Calculated properties

formula	case	theory	remark	free-hole density normalized to the dopant density (p/N_dop)
crystalline ZnTe (F-43m) containing 6.25 P_Te impurities per hundred Te sites (1.1×10²¹ cm⁻³)	periodic array of neutral dopants, at the undoped r2SCAN+rVV10 lattice, no spin-orbit coupling	r²SCAN	not checked against measurements	1
2H-MoSe2 (P63/mmc) with Sb on 1% of the Se sites (3.2×10²⁰ cm⁻³)	bulk layered crystal, periodic array of neutral dopants, at the undoped r2SCAN+rVV10 lattice, no spin-orbit coupling	r2SCAN on r2SCAN+rVV10 geometries	not checked against measurements	1
2H-WSe2 (P63/mmc) with Hf on 4.17% of the W sites (6.7×10²⁰ cm⁻³)	bulk layered crystal, periodic array of neutral dopants, at the undoped r2SCAN+rVV10 lattice, no spin-orbit coupling	r2SCAN on r2SCAN+rVV10 geometries	not checked against measurements; one dopant per cell can't show mixed charge states	2